First-principles data

Formula & Symmetry & Case & Theory & Remark & Result \\
\hline
wurtzite BeO & P63mc & C migration by the vacancy mechanism, path: the lowest for long-range travel within one plane, on O's site, paired with a vacancy of O, charge -2 & DFT (r2SCAN) & a rival form or path lies close; not checked against measurements & diffusion barrier at -1.5% volume change under isotropic (hydrostatic) strain 5.419 eV; diffusion barrier at +1.5% volume change under isotropic (hydrostatic) strain 5.156 eV; migration energy at -2% biaxial strain in the (001) plane 5.585 eV; E$_{m}$ under [100] uniaxial stress at -1% strain (most favourable orientation) 5.299 eV; E$_{m}$ under [100] uniaxial stress at +1% strain (most favourable orientation) 5.149 eV \\
alpha-tungsten & - & diffusion of tungsten-site platinum via tungsten vacancies, path: the lowest for long-range travel & DFT (PBEsol) & this method missed its lab check & diffusion barrier at -1.5% volume change under isotropic (hydrostatic) strain 1.769 eV; diffusion barrier at +1.5% volume change under isotropic (hydrostatic) strain 1.709 eV; E$_{m}$ at -2% biaxial (110) in-plane strain, most favourable orientation 1.646 eV; E$_{m}$ at +2% biaxial (110) in-plane strain, most favourable orientation 1.614 eV; E$_{m}$ under [100] uniaxial stress at -1% strain (most favourable orientation) 1.729 eV; E$_{m}$ under [100] uniaxial stress at +1% strain (most favourable orientation) 1.717 eV \\
cubic BAs & F-43m & Al migration by the interstitial mechanism, path: the lowest for long-range travel, charge +3 & DFT (r2SCAN) & not checked against measurements & diffusion barrier at -1.5% volume change under isotropic (hydrostatic) strain 2.172 eV; diffusion barrier at +1.5% volume change under isotropic (hydrostatic) strain 2.055 eV; E$_{m}$ at -2% biaxial (001) in-plane strain, most favourable orientation 2.225 eV; E$_{m}$ at +2% biaxial (001) in-plane strain, most favourable orientation 1.985 eV; E$_{m}$ under [110] uniaxial stress at -1% strain (most favourable orientation) 2.110 eV; E$_{m}$ under [110] uniaxial stress at +1% strain (most favourable orientation) 2.054 eV \\
zinc-blende CdTe & F-43m & O migration by the interstitial mechanism, path: the lowest for long-range travel, charge 0 & DFT (r2SCAN) & a rival form or path lies close; not checked against measurements & diffusion barrier at -1.5% volume change under isotropic (hydrostatic) strain 0.904 eV; diffusion barrier at +1.5% volume change under isotropic (hydrostatic) strain 0.931 eV; E$_{m}$ at -2% biaxial (001) in-plane strain, most favourable orientation 0.854 eV; E$_{m}$ at +2% biaxial (001) in-plane strain, most favourable orientation 0.919 eV; E$_{m}$ under [110] uniaxial stress at -1% strain (most favourable orientation) 0.904 eV; E$_{m}$ under [110] uniaxial stress at +1% strain (most favourable orientation) 0.931 eV \\
rhombohedral LaAlO3 & R-3c & Zn migration by the interstitial mechanism, path: the lowest for long-range travel, charge +2 & DFT (r2SCAN) & rough, as the host's stress is far from linear; not checked against measurements & diffusion barrier at -1.5% volume change under isotropic (hydrostatic) strain 1.199 eV; diffusion barrier at +1.5% volume change under isotropic (hydrostatic) strain 1.057 eV; migration energy at +2% biaxial strain in the (001) plane 0.708 eV \\
tetragonal zirconium silicate & I4$_{1}$/amd, No. 141 & Mo$_{\mathrm{i}}$ migration, path: the lowest for long-range travel along one line, charge +2 & DFT (r2SCAN) & the supercell may bias an open shell's anisotropy; not checked against measurements & diffusion barrier at -1.5% volume change under isotropic (hydrostatic) strain 1.143 eV; diffusion barrier at +1.5% volume change under isotropic (hydrostatic) strain 1.021 eV; migration energy at -2% biaxial strain in the (001) plane 1.345 eV; migration energy at +2% biaxial strain in the (001) plane 0.804 eV; E$_{m}$ under [100] uniaxial stress at -1% strain (most favourable orientation) 1.198 eV; E$_{m}$ under [100] uniaxial stress at +1% strain (most favourable orientation) 1.065 eV \\
sinoite (disilicon dinitride oxide) & - & C$_{\mathrm{i}}$ migration, path: the lowest for long-range travel, charge 0 & DFT (r2SCAN) & a rival form or path lies close; not checked against measurements & diffusion barrier at -1.5% volume change under isotropic (hydrostatic) strain 3.544 eV; diffusion barrier at +1.5% volume change under isotropic (hydrostatic) strain 3.457 eV; migration energy at -2% biaxial strain in the (001) plane 3.593 eV; migration energy at +2% biaxial strain in the (001) plane 3.458 eV; activation energy for migration with uniaxial stress along [100] giving -1% strain 3.500 eV; activation energy for migration with uniaxial stress along [100] giving +1% strain 3.497 eV \\
cubic calcium fluoride & Fm-3m, No. 225 & Sn$_{\mathrm{i}}$ migration, path: the lowest for long-range travel, charge 0 & DFT (r2SCAN) & depends on the cell's size; a rival form or path lies close; not checked against measurements & diffusion barrier at -1.5% volume change under isotropic (hydrostatic) strain 1.195 eV; E$_{m}$ at -2% biaxial (001) in-plane strain, most favourable orientation 1.048 eV; E$_{m}$ under [110] uniaxial stress at -1% strain (most favourable orientation) 1.075 eV; E$_{m}$ under [110] uniaxial stress at +1% strain (most favourable orientation) 1.011 eV \\